DFT results

We ran MEAM (force field) on cubic NbC (+1.6% isotropic strain within the (110) plane) and found that its energy relative to the unstrained cell is 11.16 meV/atom and its mean in-plane stress, positive in tension is 9.223 GPa.

We ran PBEsol on TiCo2B4 [Immm] and found that its density of states within about 0.2 eV of the Fermi level is 0.453 states/eV per atom.

When Sn<sub>2</sub>CdBi<sub>2</sub> [No. 139] is calculated with PET-OMAD-S (machine-learned potential), the formation energy is 0.14 eV/atom.

We ran r2SCAN on FeB [P-6m2] (+0.75% uniaxial strain along [1-100]) and found that its density of states within about 0.2 eV of the Fermi level is 0.409 states/eV per atom, its mean Fermi velocity is 3.897 10⁵ m/s, its energy relative to the unstrained cell is 0.563 meV/atom and its uniaxial stress, positive in tension is 2.978 GPa.

We ran r2SCAN on In<sub>2</sub>Ga<sub>3</sub>P<sub>5</sub> [No. 44] (+0.8% isotropic strain within the (100) plane) and found that its mean electron effective mass is 0.10 m_e.

When 2H-WTe2 [P63/mmc] (+0.75% uniaxial strain along [11-20]) is calculated with rev-vdW-DF2, the reflectance at 589 nm is 47.29 %, the refractive index at 589 nm is 4.762, the extinction coefficient at 589 nm is 1.714, the refractive index at 193 nm is 1.637 and the extinction coefficient at 193 nm is 2.061.

We ran vdW-DF2 on Pb3Sn2HgS6 [C2/m] and found that its volume is 28.5 Å³/atom.

We ran HISS on tetragonal Ag4Al6IrNi [P4mm, #99] and found that its density of states within about 0.4 eV of the Fermi level is 0.229 states/eV per atom.

When Pb2Se3 [R-3c] (+1% biaxial strain in the (0001) plane) is calculated with r2SCAN+rVV10, the strain normal to the (0001) plane is -1.327 %.

We ran mBEEF on Cu<sub>2</sub>MnHfS<sub>4</sub> [No. 42] and found that its net magnetic moment is 0.00 μB/atom.

We ran PBEsol on LiSbO<sub>3</sub> [No. 167] and found that its bulk modulus is 153 GPa.

When IrNi<sub>5</sub> [No. 189] (under 16 GPa pressure) is calculated with WC, the net magnetic moment is 0.56 μB/atom.

We ran r2SCAN on BaLaKS<sub>3</sub> [No. 63] (remark: doubtful: the cell's symmetry or starting geometry may have kept it from a lower structure) and found that its calculated smallest direct gap is 2.734 eV.

When Sm2Ni2In [Cmmm] is calculated with SOGGA11 (remark: doubtful: it includes the strain energy of another functional's geometry), the formation energy is -0.28 eV/atom.

We ran MS-PBEl on SnSiCo<sub>6</sub>Ge<sub>4</sub> [No. 191] (remark: doubtful: it includes the strain energy of another functional's geometry) and found that its formation energy is -0.23 eV/atom.

We ran PET-OMat-S (machine-learned potential) on Al7Mn3 [P3m1] and found that its formation energy is -0.02 eV/atom.